Simulation summary

Formula	Space group	Theory	Remark	Energy of mixing from ZnSe and CdSe in the F-43m structure [meV/atom]
zinc cadmium selenide ZnCd3Se4	P-43m	HSE06	doubtful: it includes the strain energy of another functional's geometry	8.665